Simulation summary

formula & system & functional & remark & stable charge with the Fermi level at the VBM of GaN [e] & stable charge with the Fermi level at the CBM of GaN [e] \\
\hline
O vacancy in the near-interface region of SiO₂ on polar-face GaN & 4.8 Å into amorphous SiO₂ from interface 2 (N face, (0001̄), of GaN), site bonded to 2 Si & r²SCAN & one site in one model; shallow levels aren't counted; a nearby site is lower; a lower state of another sort isn't counted & 2 & 0.00 \\
N vacancy in the near-interface region of Si₃N₄ on polar-face GaN & 3.4 Å into amorphous Si₃N₄ from interface 1 (Ga face, (0001), of GaN), site bonded to 3 Si & HISS & one site in one model; shallow levels aren't counted & 1 & -1 \\